alpha-strontium metatantalate by DD-r²SCANH with spin-orbit coupling => theoretical electronic band gap 5.7 eV [observed: band gap = 4.4 eV (orthorhombic)]
orthorhombic As2CdSr2 (Cmc21) by hybrid DFT (HSE06) => theoretical electronic band gap 1.2 eV